Computed values

[PBEsol] Ag/β-Si₃N₄(0001) (single adatom, clean surface) (remark: the same calculation in r2SCAN+rVV10 missed its lab check on metal adatoms; it lies within the top layers, so is no ordinary adatom; the surface is metastable, as it has a lower form): adatom binding energy relative to the free atom (negative = bound) = -2.422 eV
[r²SCAN+rVV10] Ge-doped polar orthorhombic Hf₀.₂₅Zr₀.₇₅O₂ (Pca2₁) with Ge on 3.12% of cation sites, stress-free, Zr₂₄Hf₇GeO₆₄ SQS supercell, one configuration: mean Ge bond length = 1.928 Å
[r2SCAN] amorphous GaZnO_x (Ga/Zn = 1/2), O atom (bonded to 1 Ga and 2 Zn; 3.13 Å from the defect) at an O vacancy (charge 0; the missing O was bonded to 1 Ga and 2 Zn; nearest metals Zn at 1.3 Å, Ga at 1.6 Å, Zn at 2.2 Å, Zn at 3.4 Å and Ga at 3.4 Å) (remark: such values missed their lab check; a learned potential made the glass): ¹⁷O NMR quadrupolar coupling parameter C_Q = 4.58 MHz, electric-field-gradient (EFG) asymmetry η = 0.20
[rev-vdW-DF2//r²SCAN+rVV10] Si(100)(2×1) with two H atoms per dimer (one on each Si), etch step (*Si)2(*SiH)CH + F2(g) → (*Si)(*SiH)CHF + *SiF (F2 breaking the C-Si back bond; C in place of the reacting Si atom), A_cell = 1.18 nm² (remark: not checked against measurements): ΔE_rxn from isolated reactants to product = -4.68 eV, relative energy of the product at the best site found (separated reactants as zero) = -4.92 eV
[r2SCAN] a Si dangling bond (backed by two Si and one O) near the interface of HfO2 on Si(001), 0.6 Å into the Si from interface 2, the lower (001) face of Si against HfO2, total charge -1, reaction: Si-H → bare Si + H in a nearby bond (remark: one path at one site in one model; a carrier stays in the bands, so the reacting atoms have another charge; only H's modes are counted; the same calculation in HSE06 missed its lab check): zero-point energy correction to the forward activation energy, with hydrogen = -0.055 eV, ΔE_ZPE‡ (forward, D) = -0.039 eV, change in reverse barrier height due to zero-point energy, H case = -0.049 eV, zero-point contribution to the barrier of the back reaction with deuterium = -0.035 eV, ZPE(final state) − ZPE(initial state), H isotope = -0.006 eV, ZPE correction to the reaction energy (D) = -0.004 eV
[r2SCAN] Tb-doped polar orthorhombic ZrO₂ (Pca2₁) with Tb on 12.5% of cation sites and charge-compensating vacancies on 3.12% of O sites, no applied stress, random alloy modelled by one Zr₂₈Tb₄O₆₂ SQS, single-domain, axis convention: 1 the longest axis, 3 parallel to P on the fluorite-referenced branch (remark: not checked against measurements; a more distorted form of the stress-free polar phase is lower): stiffness tensor element c44 = 69 GPa, stiffness tensor element c55 = 63 GPa, stiffness tensor element c66 = 95 GPa
[r²SCAN+rVV10 on rescaled r²SCAN geometries] IrO2 (iridium(IV) oxide) in P4_2/mnm, I interstitial, at 1 bar I2, assuming no compound formation (remark: not checked against measurements; the small cell strains the interstitial, raising its energy): log10 of the equilibrium concentration of dissolved I in atoms per host atom at 100 °C = -119.3, log10 of the equilibrium concentration of dissolved I in atoms per host atom at 400 °C = -68.5, log10 of the equilibrium concentration of dissolved I in atoms per host atom at 800 °C = -44.8
[r²SCAN+rVV10] wurtzite ZnO (0001) slab model (space group P63mc, 6 cation layers, no substrate), 2×2 slab, positive and negative faces covered with OH⁻ and H⁺, respectively, at 1 per 36 Å² each (remark: not checked against measurements): avg. O bond length (O CN = 4, positive polar face) = 1.98 Å, mean QTAIM charge of O with 4 nearest-neighbour cations at the polarisation's positive face = -1.26 e, average bond length of OH coordinated to 3 cations on the positively polarized surface = 2.18 Å, average Bader charge q_B of OH bridging 3 cations on the positively polarised face = -0.71 e
[HSE06] O interstitial near the amorphous ZrO₂/amorphous Al₂O₃ interface, d = 4.3 Å into a-ZrO₂ (interface 1), coordination 1 O + 2 Zr for charge +2 and 3 Zr for charge -2 (remark: one site in one model; the defect moves or rebonds away from this site; its depth differs with its charge): spin-only total magnetic moment of the supercell, charge state +2 = 0.00 μB, nearest-neighbour distance of the O atom (O–O), q = +2 = 1.426 Å, IAO atomic charge of O for the defect in charge state +2 = -0.42 e
[rev-vdW-DF2] bare monoclinic WO3(001), band of the symmetric Hf-Cl stretch of Cl bonded to Hf (one mode per cell) at the reacting site after the step HfCl4 → HfCl3* + Cl*, 1.1 nm² cell (remark: such values missed their lab check in r2SCAN+rVV10; the product may have lower forms; less sure, as it couples to atoms that were held): vibrational frequency in the harmonic approximation = 382 cm-1
[CCSD(T)//ωB97X-D3(BJ)] protolytic elimination of CH₃CHCH₂ from Ni(CH₂CHCH₂)₂ + HBr to form Ni(CH₂CHCH₂)Br in the gas phase (remark: the same calculation in ωB97M-V missed its lab check on activation energies; a large T1 diagnostic; its basis overbinds saddles with such heavy atoms, so the barrier is probably too low): ΔH‡ (298 K, singlet path, vs. separated reactants) = 12.6 kJ/mol
[r²SCAN on HSE06 geometries] monoclinic HfO2 in P21/c, Sn on Hf's site next to interstitial N, charge +2, spin 1/2, about C1 symmetry: spin population summed over all Hf atoms = 0.01 electrons, spin population summed over all N atoms = 0.65 electrons, spin population summed over all O atoms = 0.33 electrons, spin population summed over all Sn atoms = 0.01 electrons